DFT results

At the DFT-PBEsol level, a (101) film of ScTa2Ga4 (about 13 Å thick (on the ordered crystal's own axes), with In for the outermost Ga) shows a vacuum work function of 4.56 eV.